According to HSE, interstitial-type O defect near the boundary of non-crystalline La2O3 on non-crystalline SiO2 (2.7 Å into the amorphous La2O3 from interface 1, bonded to 2 La + 1 O at charge 0, bonded to 3 La + 1 Si at charge -2) (remark: one site in one model; a metastable level; includes a wider rearrangement of the stack; the defect moves or rebonds away from this site; not converged with the cell's size; this method missed its lab check) has a (-1/-2) charge transition level above the VBM of amorphous La2O3 of 1.20 eV, an EC − Et (-1/-2, a-La2O3) of 3.52 eV, a (-1/-2) charge transition level above the VBM of amorphous SiO2 of 3.30 eV and an EC − Et (-1/-2, a-SiO2) of 4.17 eV.
According to HSE, oxygen vacancy near the a-La2O3/a-HfO2 interface (5.7 Å into the amorphous La2O3 from interface 1, at a site bonded to 4 La) (remark: one site in one model; a metastable level; the glass itself may hold the carrier; a lower electronic state wasn't relaxed; a nearby site is lower; a lower state of another sort isn't counted; not converged with the cell's size; this method missed its lab check) has a (+1/0) charge transition level above the VBM of amorphous La2O3 of 4.08 eV, an EC − Et (+1/0, a-La2O3) of 0.64 eV, a (+1/0) charge transition level above the VBM of amorphous HfO2 of 4.80 eV and an EC − Et (+1/0, a-HfO2) of 0.76 eV.